Computed values

Crystal & Symmetry & Case & Functional & N(E) within ~0.4 eV of E$_{F}$ [states/eV per atom] \\
\hline
Sr7Pd2Ag2 & Imm2 & neutral Ag vacancy (8-fold site), 33-atom cell & DFT-HSE06 & 0.517 \\
In$_{5}$Te$_{2}$Se$_{2}$S & #160 & I on the S site, 1 of 4 replaced & DFT-HSE06 & 0.262 \\